The (10-11) face of FeRh4Si2 (space group No. 166) (10.4 Å thick film) was studied in PBEsol, where its net moment equals 0.6 μB per atom.
ordered Al1.5In0.5O3 (space group No. 12) was studied in SevenNet-0 (machine-learned potential) (remark: doubtful: the cell and its end members may not have kept one structure), where its energy of mixing from Al2O3 and In2O3 in the P63/mmc structure equals 73.67 meV/atom.
Within r²SCAN+SOC, a neutral Cu vacancy (site 2 of 7) in AuCu14Al (space group Amm2) (48-atom cell) is found to have a density of states within about 0.4 eV of the Fermi level of 0.302 states/eV per atom.
Within PBEsol, the (010) face of CaLa2ZrO6 (space group No. 14) (9.0 Å thick film) is found to have a calculated band gap of 3.3 eV.
Rh3Te8 (space group No. 148) was studied in r2SCAN, where its lattice constant a equals 9.258 Å and its lattice constant c equals 11.12 Å.
The (010) face of TiCoNi4Al4 (space group No. 8) (6.1 Å thick film) was studied in r2SCAN, where its surface energy equals 1.9 J/m².
Within SG4, a (010) slab of Y7Pd2S2 (around 15 Å in thickness, indices relative to the ordered structure's axes) is found to have a calculated band gap of 0.0 eV.
Within PET-OMat-S (machine-learned potential), a neutral Ni vacancy in Fe6NiGaN2 (space group Fm-3m) (40-atom cell, from the pure elements) is found to have a defect formation energy of 1.2 eV.
Within PBEsol, a Lu substitutional on Sr (Lu_Sr) in orthorhombic SrCuO2 (site fraction 1/8) is found to have a density of states within about 0.4 eV of the Fermi level of 0.212 states/eV per atom.
Hf5Ti2C7 (space group No. 12) was studied in PBEsol+DMFT, where its largest lasting moment of a d shell in the paramagnet equals 0.026 μB and its largest instantaneous moment of a d shell equals 1.470 μB.
Within BEEF-vdW, TiSiO4 (space group No. 186) (remark: doubtful: it includes the strain energy of another functional's geometry) is found to have an energy of formation of -2.9 eV per atom.
The (10-10) face of CoAl6Ge2 (space group No. 189) (5.7 Å thick film) was studied in PBEsol (remark: doubtful), where its work function equals 4.4 eV.